DFT-r2SCAN predicts that Al at the Σ13 (320)[001] STGB in fcc Cu (solute at the most compressed Cu site of the GB, 1 atom per 0.69 nm²) (remark: this method missed its lab check) has a segregation energy from a substitutional site in bulk Cu (negative if bound) of 0.11 eV.